compound & space group & case & functional & mean electron effective mass [electron masses] \\
\hline
MgAg2F12 & P-4m2 & - & DFT-LDA & 0.77 \\
tetragonal Cs$_{2}$PbF$_{2}$Br$_{4}$ & I4/mmm, No. 139 & - & SCAN & 0.63 \\
triclinic C$_{10}$H$_{7}$P$_{3}$ & P$\bar{1}$, No. 2 & - & DFT-LDA & 1.30 \\
rhombohedral Pb$_{2}$Zn$_{5}$S$_{5}$Se$_{2}$ & R3m, No. 160 & - & DFT (PBEsol) & 0.80 \\
C10H4Br4N2 & Cc & at 2 GPa & r²SCAN-L & 2.74 \\
2H delafossite silver aluminum oxide & - & under +2.4% shear between [11$\bar{2}$0] and [1$\bar{1}$00] & GLLB-SC & 0.53 \\
orthorhombic ZrS$_{3}$ (zirconium trisulfide) & Cmcm, No. 63 & at 1.5 GPa & HSE06+D3 & 0.70 \\
trigonal ZnGa$_{2}$S$_{4}$ (zinc thiogallate) & P$\bar{3}$m1, No. 164 & - & r²SCAN+rVV10 & 0.25 \\